{"formula": "crystalline Si3Ge (P-4m2) with 2.5×10²⁰ cm⁻³ of In impurities at 0.694% Si-site occupancy", "case": "ordered alloy, periodic array of neutral dopants, site beside 2 Si and 2 Ge, at the undoped r2SCAN lattice, site symmetry mm2", "xc": "r2SCAN", "remark": "not checked against measurements; another form is close in energy, and other methods may prefer it", "lattice strain along c if the cell were freed [%]": 0.162, "lattice strain perpendicular to c if the cell were freed [%]": 0.067, "linear lattice strain per dopant density [Å³]": 3.92, "theoretical change in the band gap from the dopants' lattice strain alone [eV]": 0.002}
{"formula": "HfSi", "sg": "#62", "case": "vacancy-mediated Si self-diffusion jump, 3.77 Å jump with fractional vector 0, 1, 0", "xc": "PBEsol", "remark": "not checked against measurements", "energy barrier [eV]": 4.96}
{"formula": "hydroxylated α-Al2O3(0001), with 15.3 bridging OH per nm²", "case": "reaction O-H* + O-Zr(C5H5)(NMe2)2* → (O)2Zr(C5H5)(NMe2)* + HNMe2 (later ligand exchange; following O-H* + ZrCp(NMe2)3 → O-Zr(C5H5)(NMe2)2* + HNMe2; the grafted Zr is bonded to one O and two OH of the surface), 1.37 nm² cell", "xc": "rev-vdW-DF2//r²SCAN+rVV10", "remark": "not checked against measurements", "reaction energy (to the separated products) [eV]": 0.15, "reaction energy (to the separated products, at the best site found) [eV]": -0.12, "reaction energy (to the adsorbed products, before desorption) [eV]": -0.38, "desorption energy of the gaseous product [eV]": 0.53}
{"formula": "α-quartz SiO2", "sg": "#154", "case": "complex of nitrogen at the oxygen position and a hydrogen interstitial (N_O–H_i), charge 0, C1 symmetry, local vibrational mode: the 3rd highest of 3, an asymmetric Si-N-Si stretch, in a phonon gap", "xc": "r2SCAN", "share of the mode's kinetic energy (on the defect's N)": 0.42, "share of the mode's kinetic energy (on the defect's H)": 0.27, "share of the mode's kinetic energy (on a Si 1.69 Å from the defect's N)": 0.11, "share of the mode's kinetic energy (on a Si 1.70 Å from the defect's N)": 0.10, "angle of the motion from the c axis (for the defect's N) [degrees]": 55}
{"formula": "HfO2(-111) (monoclinic, hydroxylated, 2.3 terminal OH nm⁻² + 2.3 bridging OH nm⁻²)", "case": "Hf atom (in C11H13Hf; bonded to 11 C, and to O of the surface) of the adsorbed product of the step O-H* + HfCp2Me2 → O-Hf(C5H5)2Me* + CH4, coverage 0.76 per nm²", "xc": "r²SCAN ΔSCF on r²SCAN+rVV10 geometries", "remark": "its lab check passed, but had no case like this; its calibration, in a metal, may not carry over; the product may have lower forms; less sure for a transition metal in a compound", "core-level Hf 4f7/2 binding energy (from the vacuum level of the adsorbate-free surface, calibrated to one measured line) [eV]": 20.67}
{"formula": "ionizing collision of an electron with a free AsF2Cl molecule producing AsF2 + Cl⁺ + 2e", "xc": "PBE0-D3(BJ)//ωB97X-D3(BJ)", "remark": "not checked against measurements", "thermochemical threshold energy at 0 K [eV]": 16.45}
{"formula": "amorphous In-Ga-Zn oxide (In:Ga:Zn = 1:1:4)", "case": "In atom (neighbours O at 2.08, 2.13, 2.14, 2.16 and 2.62 Å; nearest metal Zn at 3.02 Å; 2.49 Å from the defect) at interstitial H (charge +1; as a hydroxyl; nearest metals Zn at 2.3 Å, Zn at 2.4 Å, Zn at 2.4 Å, In at 2.5 Å and Zn at 2.6 Å)", "xc": "r2SCAN", "remark": "such values missed their lab check, which had only other elements; a learned potential made the glass; includes a lasting rearrangement of the glass", "quadrupole coupling C_Q of ¹¹⁵In [MHz]": -218, "field-gradient asymmetry η": 0.72}
{"formula": "amorphous In-Ga-Zn oxide (In:Ga:Zn = 4:2:3)", "case": "O atom (bonded to 2 In and 1 Zn; 3.82 Å from the defect) at interstitial H (charge +1; as a hydroxyl; nearest metals Zn at 2.5 Å, In at 2.6 Å, Ga at 2.6 Å, In at 3.3 Å and Ga at 3.4 Å)", "xc": "r2SCAN", "remark": "such values missed their lab check; a learned potential made the glass; includes a lasting rearrangement of the glass", "quadrupole coupling C_Q of ¹⁷O [MHz]": -3.48, "field-gradient asymmetry η": 0.70}